formula	space group	system	theory	remark	(+/0) thermodynamic transition level above the valence band edge [eV]	donor ionization energy (+/0) [eV]
wurtzite ZnO	P63mc	Cu on Zn's site next to a vacancy of O, net spin 0 μB at charge +1 and 1 μB at charge 0	DFT (r2SCAN)	one charge is never the lowest (negative U); this method missed its lab check	1.08	0.18